cubic Ag3 Al1 in #221; DFT (PBEsol) (remark: doubtful); average DOS within approximately ±0.4 eV of the Fermi level 0.293 states/eV per atom; ΔH_mix from the Fm-3m end members Al and Ag -77.55 meV per atom
FePtPdNi in Pmmm; DFT (LDA); average DOS within approximately ±0.4 eV of the Fermi level 1.059 states/eV per atom; near-E_F spin polarization -45.31 %; maximum local spin moment 3.023 μ_B
orthorhombic Si3 Ta2 Ti3 in #40, antimony on the silicon site (Sb_{Si}) (site 3 of 3), on 1 of 12 sublattice sites; rev-vdW-DF2; average DOS within approximately ±0.4 eV of the Fermi level 0.763 states/eV per atom
fcc magnesium metal; DFT (PBEsol); average DOS within approximately ±0.4 eV of the Fermi level 0.467 states/eV per atom
tetragonal Al4 Cu15 in #123; optB88-vdW; average DOS within approximately ±0.4 eV of the Fermi level 0.302 states/eV per atom
hexagonal ordered Ta0.5Nb0.5C in #187, oxygen on the carbon site (O_{C}) (next to 3 Nb and 2 Ta), with 25% oxygen; DFT (LDA); average DOS within approximately ±0.4 eV of the Fermi level 0.524 states/eV per atom
hexagonal B2 Ru3 Y1 in #191; DFT (PBEsol); average DOS within approximately ±0.4 eV of the Fermi level 0.673 states/eV per atom
cubic C3 N1 Zr4 in #221; r2SCAN+rVV10; average DOS within approximately ±0.4 eV of the Fermi level 0.197 states/eV per atom